{"formula": "GaP", "sg": "F-43m", "case": "Si_Ga at the perfect screw dislocation, Burgers vector 1/2⟨110⟩, line along ⟨110⟩, core structure: glide set, reconstructed with a double period, one defect per 15.4 Å of line", "xc": "dielectric-dependent r2SCAN hybrid on r2SCAN geometries", "remark": "the same calculation in r2SCAN missed its lab check in Si", "binding energy to the dislocation (positive if they attract, charge +1) [eV]": 0.20}
{"formula": "[Mg(C2H4NO2)(OH)(H2O)3] dissolved in water", "case": "octahedral, singlet, ligand bound by 1 amine N and 1 carboxyl O; ligand, in any protonation state: glycinate", "xc": "B3LYP-D4/C-PCM with no outer waters", "O-H bond length of the most positive H [Å]": 0.970, "zero-point energy [kJ/mol]": 404.6, "coordination number of Mg": 6}
{"formula": "oxidation of the In–P bond in the InP cluster model In(OH)2(H2O)-PH2 by H2O2 in aqueous solution", "case": "stepwise oxidation mechanism, +1 explicit H2O, 1 M etchant", "xc": "PBE0-D3(BJ)/SMD//B3LYP-D4", "remark": "this method missed its lab check; the change with temperature is unreliable; the metal has fewer neighbors than in many solids, so may react far more easily than its film; the metal may hold too few waters; ωB97M-V's barriers on metals are below measured ones", "log10 of the Eyring rate per bond in s⁻¹ (80 °C, 1 mol/L of etchant)": -3.1}
{"formula": "clean Ge(001)-2×1", "case": "reaction Ga (second layer) + Ge (top layer) → Ga (top layer) + Ge (second layer) (direct exchange between the top two layers; the two bonded atoms swap places directly, with no adatom or vacancy to help), 2.56 nm² cell", "xc": "rev-vdW-DF2//r2SCAN+rVV10", "remark": "not checked against measurements", "reverse barrier (largest rise from a minimum to a saddle) [eV]": 1.16}
{"formula": "InAs(001)-β2(2×4), clean", "case": "reaction Zn(C2H5)2(g) → ZnC2H5* + C2H5* (dissociative adsorption) at the two atoms of one dimer (bare As and bare As), top-layer dimer, 2.96 nm² cell", "xc": "HSE06-D3(BJ)//r2SCAN+rVV10", "remark": "r2SCAN+rVV10 missed its lab check on barriers; a lower path may exist", "activation barrier (from the adsorbed state) [eV]": 1.53, "transition-state energy (relative to the separated reactants) [eV]": 0.68, "reverse barrier [eV]": 2.39, "overall barrier (largest rise from any state to a later one) [eV]": 1.53}
{"formula": "Mo((CH3)3CN)2Cl2 adsorbed on Mo(110) precovered with 11.4 O per nm²", "case": "1.75 nm² surface supercell", "xc": "rev-vdW-DF2", "remark": "the layer rearranges into a higher form than its reference, and a lower one may exist; it may split as it lands; the layer has a lower arrangement that the search missed", "net Bader charge on the adsorbate [e]": -1.20, "work function change on adsorption [eV]": -1.01, "highest harmonic wavenumber of the adsorbate [cm-1]": 3103}
{"formula": "reaction Ru(C2H5)Cp(CO)2* → Ru(cyclo[CCHCHCHCH])(C2H5)(CO)2* + H* on Ru(0001) precovered with 7.5 NH per nm²", "case": "1.59 nm² surface supercell", "xc": "rev-vdW-DF2", "remark": "the layer has a lower arrangement that the search missed", "C-H distance in the transition state (breaking bond) [Å]": 1.60, "magnitude of the transition state's imaginary frequency (rigid slab) [cm-1]": 551, "net Bader charge on the adsorbate in the transition state [e]": -1.24, "zero-point correction to the forward barrier [eV]": -0.16}
{"formula": "ZrB2", "sg": "P6/mmm", "case": "(11-20) cleavage, AlB2-type phase, cut through a 1.58 Å interlayer gap, Zr and B atoms in the outermost plane of each half", "xc": "r²SCAN", "rigid separation energy (at a rigid opening of 1.4 Å) [J/m²]": 5.868, "rigid separation energy (at a rigid opening of 1.9 Å) [J/m²]": 6.650, "rigid separation energy (at a rigid opening of 2.6 Å) [J/m²]": 7.171, "rigid separation energy (at a rigid opening of 3.6 Å) [J/m²]": 7.430, "rigid separation energy (rigidly separated, far apart) [J/m²]": 7.510}
{"formula": "zinc blende GaAs", "case": "Sb substitutional on Ga, energetically preferred configuration in each charge state", "xc": "HSE06", "transition level above valence band (+2/+1) [eV]": 0.76, "pressure coefficient of the transition level's height above the valence band (+2/+1) [meV/GPa]": 12, "pressure coefficient of the transition level's depth below the conduction band (+2/+1) [meV/GPa]": 105}
{"formula": "oxygen vacancy near the HfO2/Ge(001) interface", "case": "0.4 Å into the amorphous HfO2 from interface 1, the upper (001) face of Ge against HfO2, total charge 0, reaction: the O vacancy + H2 → 2 H on its cations", "xc": "HISS", "remark": "one path at one site in one model; the bonds that change differ from those named; not checked against measurements", "forward barrier [eV]": 1.72, "reverse barrier [eV]": 2.17, "reaction energy (final less initial state) [eV]": -0.44}
{"formula": "SiC", "sg": "F-43m", "case": "substitutional Mg on the Si site at the C-core 90° Shockley partial, Burgers vector 1/6⟨112⟩, line along ⟨110⟩, glide plane (111), core structure: glide set, with the double-period reconstruction, one defect per 12.3 Å of line", "xc": "r²SCAN", "distance from Mg to its nearest atom (at the core, charge 0) [Å]": 2.10, "Löwdin charge of Mg (at the core, charge 0) [e]": 1.56, "Hirshfeld moment of Mg (at the core, charge 0) [μB]": 0.01, "distance of its best site from the core's centre (charge 0) [Å]": 0.7, "excess Voronoi volume of its best site in the clean core (charge 0) [%]": 5.1}
{"formula": "ZnInGaO4", "sg": "R3m", "case": "Ti substitutional on Zn, ordered model, q = +2, n_def = 1×10²⁰ cm⁻³, without phonon-carrier scattering", "xc": "r2SCAN + T-matrix and Boltzmann transport", "remark": "this method missed its lab check on dopants that give free carriers; the defect's scattering is probably a little low; the real, disordered material conducts heat much less well", "lattice thermal conductivity at 300 K (along c) [W/(m K)]": 15.5}
{"formula": "monoclinic HfO2", "sg": "P21/c", "case": "C on O's site next to La on Hf's site, on the O site with 3 Hf neighbours at a mean 2.08 Å, net spin 1 μB at charge +2 and 2 μB at charge +1, in a metastable form at charge +2", "xc": "HSE06", "remark": "it has rearranged away from the named sites; one charge is never the lowest (negative U); the host also self-traps holes; such barriers missed their lab check, and real ones can be far lower", "Marcus capture barrier (hole capture at charge +1) [eV]": 0.15}
{"formula": "amorphous In-Ga-Zn oxide (In:Ga:Zn = 1:1:4)", "case": "Zn atom (with a share of the trapped electrons; neighbours O at 2.03, 2.14, 2.21 and 2.49 Å; nearest metal Zn at 2.58 Å; 1.62 Å from the defect) at an O vacancy (charge 0; the missing O was bonded to 3 Zn; nearest metals Zn at 1.6 Å, Zn at 1.7 Å, Zn at 2.1 Å, Zn at 3.0 Å and Zn at 3.0 Å)", "xc": "r²SCAN", "remark": "a learned potential made the glass", "gain of s electrons in the atom's sphere (relative to the same atom without the defect)": 0.05}
{"formula": "amorphous InGaZnO_x (In/Ga/Zn molar ratio 3/2/1)", "case": "O atom (bonded to 1 In and 2 Ga at 1.84 to 2.07 Å), sample 8, generated by quenching, no defect introduced", "xc": "r²SCAN", "remark": "such values missed their lab check; a learned potential made the glass", "quadrupole coupling C_Q of ¹⁷O [MHz]": 4.88, "field-gradient asymmetry η": 0.33}
{"formula": "wurtzite GaN", "sg": "P63mc", "case": "B on Ga's site next to In on Ga's site, charge 0, C1 symmetry, local vibrational mode: the highest of 7 found about its light atoms", "xc": "r²SCAN", "remark": "the defect has a further local mode, which wasn't calculated; may lie within the host's longitudinal optical band", "harmonic wavenumber [cm-1]": 783, "harmonic wavenumber (¹⁰B in place of ¹¹B at the defect's B) [cm-1]": 803}
{"formula": "gas-phase protolysis WH2Cp2 + PH3 → WH2(PH2)Cp + CpH", "xc": "ωB97M-V//ωB97X-D3(BJ)", "remark": "this method missed its lab check on activation energies", "transition-state enthalpy at 298 K (relative to the separated reactants, singlet path, step 2 of 2) [kJ/mol]": 188.9}
{"formula": "Si", "sg": "Fd-3m", "case": "V interstitial at the 30° Shockley partial dislocation, Burgers vector 1/6⟨112⟩, line along ⟨110⟩, glide plane (111), core structure: glide set, with its core atoms paired along the line, one defect per 15.4 Å of line", "xc": "r²SCAN", "remark": "this method missed its lab check", "binding energy to the dislocation (positive if they attract, charge +1) [eV]": 0.12, "binding energy to the dislocation (positive if they attract, charge +2) [eV]": 0.16, "binding energy to the dislocation (positive if they attract, charge 0) [eV]": 0.16}
{"formula": "sapphire (Al2O3)", "case": "complex of a native O interstitial and a Cl substitutional on O, charge 0, spin 1/2, about C1 symmetry, nucleus: Cl with 4 Al at 2.16 to 2.31 Å, part of the defect, 3.12 Å from the atom with the most spin", "xc": "HSE06", "remark": "this charge is never the stable one; the isotropic part lacks core polarization; in a test radical the isotropic part was over 25% off the all-electron value", "isotropic ³⁵Cl hyperfine coupling a [MHz]": -2.84, "axial ³⁵Cl hyperfine coupling b (A∥ = a + 2b) [MHz]": 0.15}
{"formula": "the reaction Rh(acac)(cod)* → Rh(cyclo[CCH2CH2CHCHCH2CH2CH])(acac)* + H* on Rh(211) precovered with 7.3 CO per nm²", "case": "1.78 nm² cell, acac: acetylacetonate, cod: 1,5-cyclooctadiene", "xc": "harmonic transition-state theory on RPBE//rev-vdW-DF2", "remark": "may be too fast, as any rise to the separated fragments isn't counted", "log10 of the reaction probability per collision from the gas (300 °C, if the layer doesn't block it)": -35.3}
{"formula": "reaction NbF5* → NbF4* + F* on Si-terminated NbSi2(10-12) precovered with 3.3 N(CH3)2 per nm²", "case": "1.53 nm² surface supercell", "xc": "rev-vdW-DF2", "remark": "this method missed its lab check on clean surfaces' barriers; the surface itself rearranges; an adsorbed state may be short-lived; the search may have missed a lower arrangement of the layer", "activation barrier from the adsorbed reactant [eV]": 0.00}
{"formula": "an N vacancy with added H near the interface of Si3N4 on the polar faces of Al0.25Ga0.75N", "case": "1.4 Å into the amorphous Si3N4 from interface 2, the N face, (000-1), of Al0.25Ga0.75N against Si3N4", "xc": "HSE06", "remark": "one site in one model", "net spin moment (charge state +1) [μB]": 1, "length of the H atom's shortest bond, to Si (charge state +1) [Å]": 1.511, "intrinsic atomic orbital (IAO) charge of the H atom (charge state +1) [e]": -0.13, "largest Hirshfeld spin of one atom, on Si (charge state +1) [μB]": 0.35}
{"formula": "gas-phase ligand exchange Rh(hfac)(CO)2 + SiH2Cl2 → RhCl(CO)2 + SiH2ClOC(CF3)(CHC(CF3)(O))", "case": "hfac: hexafluoroacetylacetonate", "xc": "transition-state theory with Eckart tunneling on ωB97M-V//ωB97X-D3(BJ)", "remark": "not checked against measurements; a lower saddle may exist", "log10 of the rate constant in cm³ molecule⁻¹ s⁻¹ (100 °C, high-pressure limit)": -28.2, "log10 of the rate constant in cm³ molecule⁻¹ s⁻¹ (200 °C, high-pressure limit)": -25.5, "log10 of the rate constant in cm³ molecule⁻¹ s⁻¹ (300 °C, high-pressure limit)": -23.7, "log10 of the rate constant in cm³ molecule⁻¹ s⁻¹ (400 °C, high-pressure limit)": -22.5}
{"formula": "Sr- and Ta-codoped o-Hf0.5Zr0.5O2 (Pca2₁), Sr at 6.25% and Ta at 12.5% of the cation sublattice", "case": "mechanically free, single Hf13Zr13Ta4Sr2O64 SQS, monodomain, long axis as 1, polarization as 3, sign of P taken from the fluorite reference", "xc": "r2SCAN+rVV10", "remark": "not checked against measurements", "elastic constant C11 [GPa]": 332, "elastic constant C22 [GPa]": 374, "elastic constant C33 [GPa]": 385, "elastic constant C23 [GPa]": 132, "elastic constant C13 [GPa]": 109, "elastic constant C12 [GPa]": 133}
{"formula": "bilayer of GaSe-type Ga2SSe (S-Ga-Ga-Se from the bottom) on HfS2 sliding from AbC AbbA to AbC BccB stacking", "case": "bottom-up stacking notation, uppercase anions, strained into a commensurate 1×1 cell", "xc": "optB86b-vdW", "remark": "not checked against measurements; sensitive to the choice of valence shells", "interlayer binding energy (in AbC AbbA stacking) [meV/Å²]": 20.44, "sliding barrier (out of AbC AbbA stacking) [meV per unit cell]": 22.01, "sliding barrier per area (out of AbC AbbA stacking) [meV/Å²]": 1.910, "sliding barrier (out of AbC BccB stacking) [meV per unit cell]": 7.32, "peak interlayer shear stress (out of AbC AbbA stacking) [MPa]": 406}
{"formula": "Ta(NMe2)5 adsorbed on bare In0.5Ga0.5As(110)", "case": "coverage 0.51 per nm², intact", "xc": "r2SCAN+rVV10", "remark": "the alloy is an ordered stand-in", "net Bader charge on the adsorbate [e]": 0.02, "vacuum level shift on adsorption [eV]": -0.84}
{"formula": "single Nb adatom on α-cristobalite SiO2(101) with 4.9 single silanols per nm²", "case": "without surface reaction", "xc": "GGA-PBEsol", "remark": "the same calculation in r2SCAN+rVV10 missed its lab check; rests on an intact structure that is metastable against reacting with the surface; the program warned about an electronic state", "binding energy against the free atom (positive if bound) [eV]": 1.04}
{"formula": "As-doped Si3Ge (P-4m2, 1.04% of Si sites substituted, 3.8×10²⁰ cm⁻³)", "case": "chemically ordered alloy, neutral supercell dopants, site coordinated by 2 Si + 2 Ge, host r2SCAN lattice constants, mm2 site symmetry, SOC neglected", "xc": "TASK on r2SCAN geometries", "remark": "not checked against measurements; another form is close in energy, and other methods may prefer it; the sampled k-points may miss some valleys", "Fermi level above the conduction band edge (undoped host with as many electrons in jellium) [eV]": 0.350}
{"formula": "h-BN", "sg": "P6_3/mmc", "case": "complex of N on the B site and B on the N site, at the measured lattice, charge 0, C1 but nearly Cs symmetry, atom: the defect's N, with 2 B and 1 N as neighbours", "xc": "r²SCAN", "single-atom (Einstein) wavenumber (stiffest axis, with all other atoms held) [cm-1]": 1300, "single-atom (Einstein) wavenumber (middle axis, with all other atoms held) [cm-1]": 872, "single-atom (Einstein) wavenumber (softest axis, with all other atoms held) [cm-1]": 358}
{"formula": "amorphous InZnO_x (In/Zn = 1/5)", "case": "O atom (bonded to 4 Zn; 3.19 Å from the defect) at interstitial H (charge -1; as a hydroxyl; nearest metals Zn at 2.4 Å, Zn at 2.4 Å, Zn at 2.6 Å, Zn at 2.8 Å and In at 2.9 Å)", "xc": "r²SCAN", "remark": "such values missed their lab check; a learned potential made the glass; it may ionize in a larger cell; metals trap two of the electrons, and in HSE06 such forms are almost never as stable as charge +1", "quadrupole coupling C_Q of ¹⁷O [MHz]": -1.76, "field-gradient asymmetry η": 0.65}
{"formula": "gaseous Co(EtCp)F", "case": "name: (ethylcyclopentadienyl)fluorocobalt", "xc": "binary-encounter-Bethe (BEB) theory on G0W0 levels//ωB97X-D3(BJ)", "remark": "not checked against measurements", "total electron-impact ionization cross section at 10 eV [Å²]": 0.259, "total electron-impact ionization cross section at 12 eV [Å²]": 0.836, "total electron-impact ionization cross section at 15 eV [Å²]": 2.61, "total electron-impact ionization cross section at 20 eV [Å²]": 6.76, "total electron-impact ionization cross section at 30 eV [Å²]": 13.3, "total electron-impact ionization cross section at 50 eV [Å²]": 19.2}
{"formula": "Ti(HCl)Cp(NH)Cl2 adsorbed on N/Ti-terminated TiN(100)", "xc": "r2SCAN+rVV10//rev-vdW-DF2", "remark": "the same calculation in rev-vdW-DF2 missed its lab check; a bond is so stretched that an adsorbate may be little more than its pieces; some starts fell apart, so it may be short-lived", "formation energy (against Ti(s), CH4(g), HCl(g), NH3(g) and H2(g)) [eV]": -0.67}